First-principles data

When C6H6N4O in P2_1/c is calculated with r2SCAN+SOC, the valence spin splitting is 0.00 meV, the valence spin splitting coefficient α is 0.00 eV Å, the conduction spin splitting is 0.00 meV and the conduction spin splitting coefficient α is 0.00 eV Å.
We ran r2SCAN+SOC on CdIn2GeN4 in I-42m and found that its valence spin splitting is 0.00 meV, its valence spin splitting coefficient α is 0.07 eV Å and its conduction spin splitting is 0.00 meV.